Computed values

According to HSE06+D3, triclinic C$_4$H$_5$BrClN$_3$ (P-1) (remark: doubtful) has a harmonic mean of the directional hole effective masses of 1.768 m_e.
At the DFT (PBEsol) level, orthorhombic aluminum monoxide (Imm2) ((010) biaxial strain, ε = -2%) shows a harmonic mean of the directional hole effective masses of 1.301 m_e, an elastic strain energy of 9.425 meV atom⁻¹ and an avg. in-plane stress (+ = tension) of -5.074 GPa.
According to DFT (PBEsol), trigonal Mg$_6$S$_2$SeTe$_3$ (P3m1) has a harmonic mean of the directional hole effective masses of 0.512 m_e.
According to HSE06 hybrid DFT, Rb3NbO4 (I-42m) (+4.5% biaxial strain in the (100) plane, other dimensions held) (remark: doubtful) has a harmonic mean of the directional hole effective masses of 4.731 m_e.
At the DFT-LDA level, Al5Ga3N8 (C222) (+1.5% uniaxial strain along [100]) (remark: doubtful) shows a harmonic mean of the directional hole effective masses of 0.766 m_e.
According to r2SCAN meta-GGA, monoclinic B$_2$SbAs (Cm) (+3% strain along the [100] axis, no transverse cell relaxation) has a harmonic mean of the directional hole effective masses of 0.271 m_e and an applied uniaxial stress (σ > 0 for tension) of 7.598 GPa.
At the r2SCAN meta-GGA level, monoclinic CdScAlSe$_2$Te$_2$ (C2) shows a harmonic mean of the directional hole effective masses of 0.916 m_e.
At the DFT (PBEsol) level, wolframite indium niobate (-1.6% strain applied along the [100] axis) (remark: doubtful) shows a harmonic mean of the directional hole effective masses of 2.003 m_e.